Relaxed structures from a DFT study of these cases:
- a 2-atom Mn cluster on Mo(110)
- a single Mn adatom on Mo(110)
- a 3-atom Mn cluster on Mo(110)
- a 4-atom Mn cluster on Mo(110)
- a 5-atom Mn cluster on Mo(110)
- a 6-atom Mn cluster on Mo(110)

They can include metastable forms and reference structures, such as a clean host or a free molecule. Learned potentials proposed many of the starting structures, and made any amorphous part.

A slab (Mn3Mo96, net moment 11.7 μB), relaxed in r2SCAN+rVV10 with the first 48 atoms held:
99
Lattice="10.8887 -7.6995 0 7.2591 10.266 0 0 0 25.2" pbc="T T F"
Mo 7.259 -5.133 2
Mo 9.981 -5.133 2
Mo 3.63 -2.566 2
Mo 6.352 -2.566 2
Mo 9.074 -2.566 2
Mo 11.796 -2.566 2
Mo 0 0 2
Mo 2.722 0 2
Mo 5.444 0 2
Mo 8.166 0 2
Mo 10.889 0 2
Mo 13.611 0 2
Mo 1.815 2.566 2
Mo 4.537 2.566 2
Mo 7.259 2.566 2
Mo 9.981 2.566 2
Mo 12.704 2.566 2
Mo 15.426 2.566 2
Mo 3.63 5.133 2
Mo 6.352 5.133 2
Mo 9.074 5.133 2
Mo 11.796 5.133 2
Mo 5.444 7.7 2
Mo 8.166 7.7 2
Mo 9.074 -6.416 4.223
Mo 5.444 -3.85 4.223
Mo 8.166 -3.85 4.223
Mo 10.889 -3.85 4.223
Mo 1.815 -1.283 4.223
Mo 4.537 -1.283 4.223
Mo 7.259 -1.283 4.223
Mo 9.981 -1.283 4.223
Mo 12.704 -1.283 4.223
Mo 0.907 1.283 4.223
Mo 3.63 1.283 4.223
Mo 6.352 1.283 4.223
Mo 9.074 1.283 4.223
Mo 11.796 1.283 4.223
Mo 14.518 1.283 4.223
Mo 2.722 3.85 4.223
Mo 5.444 3.85 4.223
Mo 8.166 3.85 4.223
Mo 10.889 3.85 4.223
Mo 13.611 3.85 4.223
Mo 4.537 6.416 4.223
Mo 7.259 6.416 4.223
Mo 9.981 6.416 4.223
Mo 6.352 8.983 4.223
Mo 3.633 -2.555 6.439
Mo 5.435 -0.007 6.44
Mo 8.16 -0.016 6.443
Mo 7.26 2.559 6.441
Mo 9.984 2.564 6.445
Mo 9.08 5.135 6.441
Mo 11.809 5.144 6.443
Mo 7.263 -5.134 6.454
Mo 9.982 -5.134 6.453
Mo 6.357 -2.57 6.456
Mo 9.076 -2.57 6.453
Mo 11.8 -2.563 6.455
Mo 2.716 0.004 6.451
Mo 10.884 -0.003 6.453
Mo 13.609 0.002 6.46
Mo 1.816 2.569 6.451
Mo 4.529 2.569 6.454
Mo 12.704 2.572 6.453
Mo 15.423 2.562 6.455
Mo 3.633 5.134 6.458
Mo 6.351 5.133 6.453
Mo 5.444 7.696 6.458
Mo 8.162 7.706 6.454
Mo 7.257 10.264 6.451
Mo 5.456 -3.858 8.589
Mo 8.175 -3.856 8.59
Mo 10.89 -3.846 8.586
Mo 4.534 -1.281 8.56
Mo 7.271 -1.291 8.589
Mo 10 -1.292 8.601
Mo 12.702 -1.272 8.596
Mo 6.311 1.249 8.578
Mo 9.036 1.234 8.643
Mo 0.91 1.282 8.587
Mo 3.612 1.301 8.602
Mo 11.779 1.295 8.63
Mo 14.507 1.281 8.596
Mo 5.445 3.841 8.63
Mo 13.625 3.835 8.601
Mo 16.331 3.847 8.586
Mo 2.729 3.854 8.594
Mo 8.166 3.85 8.639
Mo 10.923 3.902 8.643
Mo 4.55 6.407 8.596
Mo 7.267 6.42 8.629
Mo 9.999 6.466 8.577
Mo 6.349 8.975 8.594
Mo 9.051 8.993 8.602
Mn 7.295 2.516 10.671
Mn 10.12 2.465 10.67
Mn 9.146 5.112 10.671

A slab (Mn3Mo96, net moment 4.1 μB), relaxed in r2SCAN+rVV10 with the first 48 atoms held:
99
Lattice="10.8887 -7.6995 0 7.2591 10.266 0 0 0 25.2" pbc="T T F"
Mo 7.259 -5.133 2
Mo 9.981 -5.133 2
Mo 3.63 -2.566 2
Mo 6.352 -2.566 2
Mo 9.074 -2.566 2
Mo 11.796 -2.566 2
Mo 0 0 2
Mo 2.722 0 2
Mo 5.444 0 2
Mo 8.166 0 2
Mo 10.889 0 2
Mo 13.611 0 2
Mo 1.815 2.566 2
Mo 4.537 2.566 2
Mo 7.259 2.566 2
Mo 9.981 2.566 2
Mo 12.704 2.566 2
Mo 15.426 2.566 2
Mo 3.63 5.133 2
Mo 6.352 5.133 2
Mo 9.074 5.133 2
Mo 11.796 5.133 2
Mo 5.444 7.7 2
Mo 8.166 7.7 2
Mo 9.074 -6.416 4.223
Mo 5.444 -3.85 4.223
Mo 8.166 -3.85 4.223
Mo 10.889 -3.85 4.223
Mo 1.815 -1.283 4.223
Mo 4.537 -1.283 4.223
Mo 7.259 -1.283 4.223
Mo 9.981 -1.283 4.223
Mo 12.704 -1.283 4.223
Mo 0.907 1.283 4.223
Mo 3.63 1.283 4.223
Mo 6.352 1.283 4.223
Mo 9.074 1.283 4.223
Mo 11.796 1.283 4.223
Mo 14.518 1.283 4.223
Mo 2.722 3.85 4.223
Mo 5.444 3.85 4.223
Mo 8.166 3.85 4.223
Mo 10.889 3.85 4.223
Mo 13.611 3.85 4.223
Mo 4.537 6.416 4.223
Mo 7.259 6.416 4.223
Mo 9.981 6.416 4.223
Mo 6.352 8.983 4.223
Mo 9.979 -5.143 6.44
Mo 9.063 -2.577 6.444
Mo 11.79 -2.572 6.436
Mo 10.884 0.003 6.438
Mo 13.614 0.008 6.436
Mo 12.709 2.58 6.445
Mo 15.434 2.572 6.44
Mo 7.255 -5.13 6.456
Mo 3.628 -2.566 6.452
Mo 6.347 -2.565 6.454
Mo 0.004 -0.003 6.452
Mo 2.724 0.002 6.451
Mo 5.446 0.004 6.455
Mo 8.162 -0.003 6.452
Mo 1.819 2.561 6.456
Mo 4.537 2.569 6.455
Mo 7.262 2.564 6.461
Mo 9.983 2.572 6.452
Mo 3.631 5.132 6.451
Mo 6.349 5.132 6.456
Mo 9.071 5.13 6.455
Mo 11.794 5.137 6.454
Mo 5.451 7.697 6.456
Mo 8.165 7.697 6.451
Mo 9.079 -6.42 8.567
Mo 10.879 -3.888 8.586
Mo 5.434 -3.843 8.59
Mo 8.163 -3.838 8.587
Mo 1.816 -1.285 8.586
Mo 4.537 -1.282 8.586
Mo 7.245 -1.27 8.599
Mo 9.946 -1.324 8.626
Mo 12.707 -1.287 8.641
Mo 0.922 1.279 8.602
Mo 3.63 1.288 8.591
Mo 6.358 1.286 8.595
Mo 9.087 1.274 8.633
Mo 11.823 1.33 8.626
Mo 14.55 1.305 8.586
Mo 2.719 3.838 8.628
Mo 8.166 3.843 8.595
Mo 13.599 3.85 8.587
Mo 5.436 3.855 8.594
Mo 10.87 3.859 8.599
Mo 4.548 6.423 8.628
Mo 7.255 6.413 8.591
Mo 9.98 6.416 8.586
Mo 6.361 8.971 8.602
Mn 11.778 -2.526 10.682
Mn 13.566 0.001 10.681
Mn 10.768 0.085 10.683

A slab (Mn3Mo96, net moment 10.3 μB), relaxed in RPBE with the first 48 atoms held:
99
Lattice="10.9981 -7.7769 0 7.3321 10.3691 0 0 0 25.4533" pbc="T T F"
Mo 7.332 -5.185 2.02
Mo 10.081 -5.185 2.02
Mo 3.667 -2.592 2.02
Mo 6.416 -2.592 2.02
Mo 9.165 -2.592 2.02
Mo 11.915 -2.592 2.02
Mo 0 0 2.02
Mo 2.749 0 2.02
Mo 5.499 0 2.02
Mo 8.248 0 2.02
Mo 10.998 0 2.02
Mo 13.748 0 2.02
Mo 1.833 2.592 2.02
Mo 4.583 2.592 2.02
Mo 7.332 2.592 2.02
Mo 10.081 2.592 2.02
Mo 12.832 2.592 2.02
Mo 15.581 2.592 2.02
Mo 3.667 5.185 2.02
Mo 6.416 5.185 2.02
Mo 9.165 5.185 2.02
Mo 11.915 5.185 2.02
Mo 5.499 7.777 2.02
Mo 8.248 7.777 2.02
Mo 9.165 -6.481 4.265
Mo 5.499 -3.889 4.265
Mo 8.248 -3.889 4.265
Mo 10.998 -3.889 4.265
Mo 1.833 -1.296 4.265
Mo 4.583 -1.296 4.265
Mo 7.332 -1.296 4.265
Mo 10.081 -1.296 4.265
Mo 12.832 -1.296 4.265
Mo 0.916 1.296 4.265
Mo 3.667 1.296 4.265
Mo 6.416 1.296 4.265
Mo 9.165 1.296 4.265
Mo 11.915 1.296 4.265
Mo 14.664 1.296 4.265
Mo 2.749 3.889 4.265
Mo 5.499 3.889 4.265
Mo 8.248 3.889 4.265
Mo 10.998 3.889 4.265
Mo 13.748 3.889 4.265
Mo 4.583 6.48 4.265
Mo 7.332 6.48 4.265
Mo 10.081 6.48 4.265
Mo 6.416 9.073 4.265
Mo 7.336 -5.186 6.52
Mo 10.083 -5.185 6.516
Mo 3.669 -2.579 6.505
Mo 6.42 -2.595 6.521
Mo 9.168 -2.596 6.519
Mo 11.918 -2.587 6.519
Mo 2.743 0.004 6.517
Mo 5.487 -0.008 6.505
Mo 8.241 -0.016 6.507
Mo 10.992 -0.001 6.52
Mo 13.744 0.002 6.525
Mo 1.835 2.595 6.516
Mo 4.577 2.593 6.52
Mo 7.33 2.579 6.5
Mo 10.085 2.59 6.512
Mo 12.83 2.599 6.52
Mo 15.577 2.587 6.519
Mo 3.671 5.185 6.523
Mo 6.416 5.184 6.519
Mo 9.177 5.19 6.5
Mo 11.927 5.198 6.506
Mo 5.5 7.772 6.523
Mo 8.246 7.782 6.52
Mo 7.33 10.366 6.516
Mo 4.58 -1.294 8.637
Mo 8.257 -3.894 8.665
Mo 11.002 -3.886 8.662
Mo 7.342 -1.301 8.662
Mo 10.096 -1.303 8.677
Mo 12.829 -1.285 8.671
Mo 0.916 1.296 8.663
Mo 3.652 1.312 8.676
Mo 6.383 1.269 8.668
Mo 9.133 1.254 8.735
Mo 11.897 1.309 8.719
Mo 14.653 1.295 8.671
Mo 2.759 3.892 8.671
Mo 5.502 3.878 8.713
Mo 8.246 3.89 8.696
Mo 11.027 3.933 8.736
Mo 13.759 3.877 8.677
Mo 16.497 3.884 8.662
Mo 4.599 6.469 8.674
Mo 7.343 6.481 8.713
Mo 10.097 6.52 8.668
Mo 12.839 6.473 8.662
Mo 6.415 9.063 8.671
Mo 9.146 9.081 8.676
Mn 10.206 2.504 10.724
Mn 7.44 2.565 10.704
Mn 9.228 5.092 10.704

A slab (Mn3Mo96, net moment 8.6 μB), relaxed in PBEsol with the first 48 atoms held:
99
Lattice="10.8412 -7.6659 0 7.2275 10.2212 0 0 0 25.0901" pbc="T T F"
Mo 7.227 -5.111 1.991
Mo 9.938 -5.111 1.991
Mo 3.614 -2.555 1.991
Mo 6.324 -2.555 1.991
Mo 9.034 -2.555 1.991
Mo 11.745 -2.555 1.991
Mo 0 0 1.991
Mo 2.71 0 1.991
Mo 5.42 0 1.991
Mo 8.13 0 1.991
Mo 10.841 0 1.991
Mo 13.552 0 1.991
Mo 1.807 2.555 1.991
Mo 4.517 2.555 1.991
Mo 7.227 2.555 1.991
Mo 9.937 2.555 1.991
Mo 12.649 2.555 1.991
Mo 15.359 2.555 1.991
Mo 3.614 5.111 1.991
Mo 6.324 5.111 1.991
Mo 9.035 5.111 1.991
Mo 11.745 5.111 1.991
Mo 5.42 7.666 1.991
Mo 8.13 7.666 1.991
Mo 9.034 -6.388 4.205
Mo 5.42 -3.833 4.205
Mo 8.13 -3.833 4.205
Mo 10.841 -3.833 4.205
Mo 1.807 -1.277 4.205
Mo 4.517 -1.277 4.205
Mo 7.227 -1.278 4.205
Mo 9.938 -1.278 4.205
Mo 12.649 -1.277 4.205
Mo 0.903 1.277 4.205
Mo 3.614 1.277 4.205
Mo 6.324 1.277 4.205
Mo 9.034 1.277 4.205
Mo 11.745 1.277 4.205
Mo 14.455 1.277 4.205
Mo 2.71 3.833 4.205
Mo 5.42 3.833 4.205
Mo 8.13 3.833 4.205
Mo 10.841 3.833 4.205
Mo 13.552 3.833 4.205
Mo 4.517 6.388 4.205
Mo 7.227 6.388 4.205
Mo 9.938 6.388 4.205
Mo 6.324 8.944 4.205
Mo 7.231 -5.113 6.423
Mo 9.939 -5.111 6.417
Mo 6.328 -2.558 6.427
Mo 9.037 -2.558 6.423
Mo 11.747 -2.55 6.422
Mo 3.616 -2.541 6.412
Mo 2.705 0.004 6.422
Mo 5.408 -0.007 6.412
Mo 8.12 -0.016 6.411
Mo 10.836 0 6.425
Mo 13.55 0.001 6.427
Mo 7.223 2.536 6.402
Mo 1.808 2.558 6.418
Mo 4.513 2.554 6.425
Mo 9.943 2.552 6.418
Mo 12.647 2.56 6.425
Mo 15.354 2.551 6.422
Mo 3.619 5.11 6.425
Mo 6.32 5.114 6.417
Mo 9.051 5.122 6.402
Mo 11.756 5.126 6.411
Mo 5.423 7.661 6.425
Mo 8.13 7.67 6.425
Mo 7.225 10.219 6.418
Mo 11.736 -6.382 8.539
Mo 8.141 -3.84 8.541
Mo 10.848 -3.835 8.54
Mo 4.512 -1.274 8.52
Mo 7.238 -1.277 8.539
Mo 12.645 -1.268 8.547
Mo 14.445 1.277 8.547
Mo 2.717 3.836 8.546
Mo 8.113 3.846 8.548
Mo 16.266 3.827 8.54
Mo 4.537 6.374 8.549
Mo 12.651 6.379 8.539
Mo 6.324 8.937 8.546
Mo 1.791 -1.267 8.552
Mo 9.952 -1.287 8.554
Mo 9.024 1.244 8.625
Mo 3.599 1.289 8.552
Mo 6.301 1.255 8.558
Mo 11.738 1.282 8.598
Mo 5.418 3.82 8.594
Mo 13.565 3.823 8.554
Mo 10.87 3.855 8.625
Mo 7.239 6.396 8.594
Mo 9.951 6.418 8.558
Mn 9.966 2.537 10.431
Mn 7.362 2.568 10.466
Mn 9.066 4.979 10.466

A slab (Mn4Mo96), relaxed in r2SCAN+rVV10 with the first 48 atoms held:
100
Lattice="10.8887 -7.6995 0 7.2591 10.266 0 0 0 25.2" pbc="T T F"
Mo 7.259 -5.133 2
Mo 9.981 -5.133 2
Mo 3.63 -2.566 2
Mo 6.352 -2.566 2
Mo 9.074 -2.566 2
Mo 11.796 -2.566 2
Mo 0 0 2
Mo 2.722 0 2
Mo 5.444 0 2
Mo 8.166 0 2
Mo 10.889 0 2
Mo 13.611 0 2
Mo 1.815 2.566 2
Mo 4.537 2.566 2
Mo 7.259 2.566 2
Mo 9.981 2.566 2
Mo 12.704 2.566 2
Mo 15.426 2.566 2
Mo 3.63 5.133 2
Mo 6.352 5.133 2
Mo 9.074 5.133 2
Mo 11.796 5.133 2
Mo 5.444 7.7 2
Mo 8.166 7.7 2
Mo 9.074 -6.416 4.223
Mo 5.444 -3.85 4.223
Mo 8.166 -3.85 4.223
Mo 10.889 -3.85 4.223
Mo 1.815 -1.283 4.223
Mo 4.537 -1.283 4.223
Mo 7.259 -1.283 4.223
Mo 9.981 -1.283 4.223
Mo 12.704 -1.283 4.223
Mo 0.907 1.283 4.223
Mo 3.63 1.283 4.223
Mo 6.352 1.283 4.223
Mo 9.074 1.283 4.223
Mo 11.796 1.283 4.223
Mo 14.518 1.283 4.223
Mo 2.722 3.85 4.223
Mo 5.444 3.85 4.223
Mo 8.166 3.85 4.223
Mo 10.889 3.85 4.223
Mo 13.611 3.85 4.223
Mo 4.537 6.416 4.223
Mo 7.259 6.416 4.223
Mo 9.981 6.416 4.223
Mo 6.352 8.983 4.223
Mo 7.264 -5.126 6.439
Mo 9.991 -5.126 6.445
Mo 6.355 -2.555 6.445
Mo 9.08 -2.558 6.439
Mo 10.883 -0.009 6.439
Mo 13.607 -0.012 6.445
Mo 9.971 2.559 6.445
Mo 12.699 2.559 6.439
Mo 15.428 2.564 6.442
Mo 11.793 5.135 6.442
Mo 3.629 -2.562 6.455
Mo 11.802 -2.571 6.453
Mo 0.004 0.001 6.456
Mo 2.719 -0.004 6.452
Mo 5.441 0.003 6.453
Mo 8.161 0.004 6.454
Mo 1.819 2.564 6.453
Mo 4.537 2.567 6.451
Mo 7.255 2.568 6.453
Mo 3.633 5.13 6.453
Mo 6.355 5.137 6.452
Mo 9.069 5.132 6.455
Mo 5.445 7.695 6.455
Mo 8.167 7.699 6.464
Mo 9.108 -6.377 8.634
Mo 10.897 -3.864 8.589
Mo 5.469 -3.805 8.633
Mo 8.189 -3.818 8.592
Mo 4.521 -1.277 8.599
Mo 7.243 -1.28 8.589
Mo 9.981 -1.283 8.565
Mo 12.719 -1.286 8.59
Mo 14.493 1.238 8.634
Mo 0.918 1.271 8.599
Mo 3.63 1.284 8.586
Mo 6.342 1.29 8.588
Mo 9.066 1.297 8.589
Mo 11.774 1.252 8.591
Mo 17.226 1.293 8.64
Mo 2.731 3.843 8.588
Mo 5.444 3.85 8.586
Mo 10.855 3.811 8.634
Mo 13.611 3.85 8.641
Mo 8.155 3.862 8.599
Mo 4.553 6.41 8.599
Mo 7.266 6.425 8.599
Mo 9.995 6.406 8.64
Mo 9.067 8.973 8.599
Mn 15.514 2.506 10.7
Mn 12.713 2.585 10.688
Mn 14.499 5.112 10.689
Mn 11.706 5.196 10.701

A slab (Mn4Mo96), relaxed in r2SCAN+rVV10 with the first 48 atoms held:
100
Lattice="10.8887 -7.6995 0 7.2591 10.266 0 0 0 25.2" pbc="T T F"
Mo 7.259 -5.133 2
Mo 9.981 -5.133 2
Mo 3.63 -2.566 2
Mo 6.352 -2.566 2
Mo 9.074 -2.566 2
Mo 11.796 -2.566 2
Mo 0 0 2
Mo 2.722 0 2
Mo 5.444 0 2
Mo 8.166 0 2
Mo 10.889 0 2
Mo 13.611 0 2
Mo 1.815 2.566 2
Mo 4.537 2.566 2
Mo 7.259 2.566 2
Mo 9.981 2.566 2
Mo 12.704 2.566 2
Mo 15.426 2.566 2
Mo 3.63 5.133 2
Mo 6.352 5.133 2
Mo 9.074 5.133 2
Mo 11.796 5.133 2
Mo 5.444 7.7 2
Mo 8.166 7.7 2
Mo 9.074 -6.416 4.223
Mo 5.444 -3.85 4.223
Mo 8.166 -3.85 4.223
Mo 10.889 -3.85 4.223
Mo 1.815 -1.283 4.223
Mo 4.537 -1.283 4.223
Mo 7.259 -1.283 4.223
Mo 9.981 -1.283 4.223
Mo 12.704 -1.283 4.223
Mo 0.907 1.283 4.223
Mo 3.63 1.283 4.223
Mo 6.352 1.283 4.223
Mo 9.074 1.283 4.223
Mo 11.796 1.283 4.223
Mo 14.518 1.283 4.223
Mo 2.722 3.85 4.223
Mo 5.444 3.85 4.223
Mo 8.166 3.85 4.223
Mo 10.889 3.85 4.223
Mo 13.611 3.85 4.223
Mo 4.537 6.416 4.223
Mo 7.259 6.416 4.223
Mo 9.981 6.416 4.223
Mo 6.352 8.983 4.223
Mo 7.264 -5.126 6.438
Mo 9.991 -5.126 6.445
Mo 6.355 -2.555 6.445
Mo 9.08 -2.558 6.439
Mo 10.883 -0.009 6.439
Mo 13.607 -0.012 6.445
Mo 9.972 2.559 6.445
Mo 12.698 2.559 6.439
Mo 15.428 2.565 6.442
Mo 11.793 5.135 6.442
Mo 3.63 -2.562 6.455
Mo 11.802 -2.571 6.454
Mo 0.004 0.002 6.455
Mo 2.719 -0.005 6.452
Mo 5.441 0.003 6.453
Mo 8.161 0.004 6.454
Mo 1.819 2.564 6.453
Mo 4.537 2.566 6.451
Mo 7.255 2.569 6.453
Mo 3.633 5.13 6.453
Mo 6.355 5.138 6.452
Mo 9.07 5.132 6.455
Mo 5.444 7.695 6.455
Mo 8.166 7.699 6.464
Mo 9.107 -6.379 8.634
Mo 10.898 -3.864 8.589
Mo 5.469 -3.805 8.634
Mo 8.189 -3.818 8.591
Mo 4.522 -1.277 8.599
Mo 7.243 -1.279 8.589
Mo 9.982 -1.282 8.565
Mo 12.72 -1.287 8.59
Mo 14.492 1.237 8.634
Mo 0.918 1.271 8.598
Mo 3.629 1.283 8.586
Mo 6.343 1.29 8.588
Mo 9.065 1.297 8.59
Mo 11.775 1.253 8.593
Mo 17.227 1.293 8.639
Mo 2.732 3.844 8.588
Mo 5.444 3.85 8.586
Mo 10.854 3.81 8.634
Mo 8.156 3.862 8.598
Mo 13.612 3.852 8.64
Mo 4.553 6.41 8.598
Mo 7.266 6.425 8.598
Mo 9.995 6.407 8.639
Mo 9.067 8.973 8.598
Mn 15.518 2.502 10.702
Mn 12.722 2.594 10.688
Mn 14.502 5.109 10.694
Mn 11.703 5.199 10.702

A slab (Mn4Mo96, net moment 0.2 μB), relaxed in RPBE with the first 48 atoms held:
100
Lattice="10.9981 -7.7769 0 7.3321 10.3691 0 0 0 25.4533" pbc="T T F"
Mo 7.332 -5.185 2.02
Mo 10.081 -5.185 2.02
Mo 3.667 -2.592 2.02
Mo 6.416 -2.592 2.02
Mo 9.165 -2.592 2.02
Mo 11.915 -2.592 2.02
Mo 0 0 2.02
Mo 2.749 0 2.02
Mo 5.499 0 2.02
Mo 8.248 0 2.02
Mo 10.998 0 2.02
Mo 13.748 0 2.02
Mo 1.833 2.592 2.02
Mo 4.583 2.592 2.02
Mo 7.332 2.592 2.02
Mo 10.081 2.592 2.02
Mo 12.832 2.592 2.02
Mo 15.581 2.592 2.02
Mo 3.667 5.185 2.02
Mo 6.416 5.185 2.02
Mo 9.165 5.185 2.02
Mo 11.915 5.185 2.02
Mo 5.499 7.777 2.02
Mo 8.248 7.777 2.02
Mo 9.165 -6.481 4.265
Mo 5.499 -3.889 4.265
Mo 8.248 -3.889 4.265
Mo 10.998 -3.889 4.265
Mo 1.833 -1.296 4.265
Mo 4.583 -1.296 4.265
Mo 7.332 -1.296 4.265
Mo 10.081 -1.296 4.265
Mo 12.832 -1.296 4.265
Mo 0.916 1.296 4.265
Mo 3.667 1.296 4.265
Mo 6.416 1.296 4.265
Mo 9.165 1.296 4.265
Mo 11.915 1.296 4.265
Mo 14.664 1.296 4.265
Mo 2.749 3.889 4.265
Mo 5.499 3.889 4.265
Mo 8.248 3.889 4.265
Mo 10.998 3.889 4.265
Mo 13.748 3.889 4.265
Mo 4.583 6.48 4.265
Mo 7.332 6.48 4.265
Mo 10.081 6.48 4.265
Mo 6.416 9.073 4.265
Mo 7.341 -5.173 6.497
Mo 10.091 -5.175 6.508
Mo 3.667 -2.59 6.523
Mo 6.422 -2.58 6.509
Mo 9.171 -2.583 6.507
Mo 11.92 -2.596 6.519
Mo 0.002 0.002 6.523
Mo 2.746 -0.006 6.518
Mo 5.495 0.002 6.519
Mo 8.243 0.004 6.519
Mo 10.991 -0.009 6.507
Mo 13.741 -0.012 6.508
Mo 1.837 2.59 6.518
Mo 4.583 2.592 6.515
Mo 7.329 2.595 6.518
Mo 10.072 2.582 6.508
Mo 12.823 2.58 6.497
Mo 15.582 2.591 6.508
Mo 3.67 5.182 6.518
Mo 6.419 5.19 6.518
Mo 9.163 5.182 6.522
Mo 11.913 5.186 6.508
Mo 5.498 7.774 6.522
Mo 8.248 7.777 6.532
Mo 10.082 -1.296 8.641
Mo 9.196 -6.446 8.721
Mo 8.264 -3.867 8.683
Mo 11.004 -3.902 8.663
Mo 5.521 -3.847 8.721
Mo 4.569 -1.292 8.677
Mo 7.317 -1.295 8.663
Mo 12.846 -1.297 8.663
Mo 0.925 1.284 8.677
Mo 3.665 1.295 8.663
Mo 6.407 1.302 8.665
Mo 9.159 1.31 8.663
Mo 11.899 1.275 8.683
Mo 14.642 1.255 8.721
Mo 17.395 1.309 8.727
Mo 2.758 3.882 8.665
Mo 5.5 3.89 8.663
Mo 8.24 3.9 8.677
Mo 10.967 3.854 8.721
Mo 13.748 3.888 8.704
Mo 4.596 6.477 8.677
Mo 7.339 6.491 8.678
Mo 10.1 6.467 8.727
Mo 9.158 9.063 8.678
Mn 15.592 2.584 10.744
Mn 12.878 2.658 10.732
Mn 14.618 5.119 10.732
Mn 11.903 5.192 10.744

A slab (Mn4Mo96, net moment 0.4 μB), relaxed in PBEsol with the first 48 atoms held:
100
Lattice="10.8412 -7.6659 0 7.2275 10.2212 0 0 0 25.0901" pbc="T T F"
Mo 7.227 -5.111 1.991
Mo 9.938 -5.111 1.991
Mo 3.614 -2.555 1.991
Mo 6.324 -2.555 1.991
Mo 9.034 -2.555 1.991
Mo 11.745 -2.555 1.991
Mo 0 0 1.991
Mo 2.71 0 1.991
Mo 5.42 0 1.991
Mo 8.13 0 1.991
Mo 10.841 0 1.991
Mo 13.552 0 1.991
Mo 1.807 2.555 1.991
Mo 4.517 2.555 1.991
Mo 7.227 2.555 1.991
Mo 9.937 2.555 1.991
Mo 12.649 2.555 1.991
Mo 15.359 2.555 1.991
Mo 3.614 5.111 1.991
Mo 6.324 5.111 1.991
Mo 9.035 5.111 1.991
Mo 11.745 5.111 1.991
Mo 5.42 7.666 1.991
Mo 8.13 7.666 1.991
Mo 9.034 -6.388 4.205
Mo 5.42 -3.833 4.205
Mo 8.13 -3.833 4.205
Mo 10.841 -3.833 4.205
Mo 1.807 -1.277 4.205
Mo 4.517 -1.277 4.205
Mo 7.227 -1.278 4.205
Mo 9.938 -1.278 4.205
Mo 12.649 -1.277 4.205
Mo 0.903 1.277 4.205
Mo 3.614 1.277 4.205
Mo 6.324 1.277 4.205
Mo 9.034 1.277 4.205
Mo 11.745 1.277 4.205
Mo 14.455 1.277 4.205
Mo 2.71 3.833 4.205
Mo 5.42 3.833 4.205
Mo 8.13 3.833 4.205
Mo 10.841 3.833 4.205
Mo 13.552 3.833 4.205
Mo 4.517 6.388 4.205
Mo 7.227 6.388 4.205
Mo 9.938 6.388 4.205
Mo 6.324 8.944 4.205
Mo 7.241 -5.091 6.396
Mo 9.948 -5.099 6.412
Mo 3.615 -2.553 6.428
Mo 11.751 -2.56 6.424
Mo 6.331 -2.541 6.412
Mo 9.043 -2.544 6.415
Mo 0.002 0.001 6.428
Mo 2.707 -0.005 6.421
Mo 5.417 0.003 6.421
Mo 8.125 0.004 6.424
Mo 10.833 -0.012 6.415
Mo 13.544 -0.014 6.412
Mo 9.927 2.544 6.412
Mo 12.634 2.536 6.396
Mo 1.811 2.552 6.421
Mo 4.517 2.555 6.418
Mo 7.223 2.558 6.421
Mo 15.364 2.551 6.412
Mo 3.618 5.108 6.421
Mo 6.328 5.116 6.42
Mo 9.033 5.109 6.428
Mo 11.739 5.115 6.412
Mo 5.42 7.664 6.428
Mo 8.131 7.666 6.436
Mo 10.849 -3.847 8.54
Mo 7.212 -1.275 8.54
Mo 9.938 -1.278 8.524
Mo 12.664 -1.28 8.54
Mo 3.612 1.275 8.54
Mo 6.314 1.285 8.541
Mo 9.027 1.292 8.54
Mo 2.72 3.826 8.541
Mo 5.422 3.835 8.54
Mo 13.552 3.833 8.526
Mo 9.075 -6.361 8.605
Mo 5.433 -3.786 8.605
Mo 8.142 -3.817 8.568
Mo 4.502 -1.27 8.557
Mo 14.442 1.23 8.605
Mo 0.916 1.266 8.557
Mo 11.733 1.262 8.568
Mo 17.142 1.294 8.609
Mo 8.118 3.845 8.557
Mo 10.801 3.805 8.605
Mo 4.533 6.381 8.557
Mo 7.236 6.4 8.553
Mo 9.961 6.372 8.609
Mo 9.026 8.932 8.553
Mn 15.256 2.628 10.499
Mn 12.727 2.666 10.497
Mn 11.847 5.039 10.5
Mn 14.378 5.001 10.498
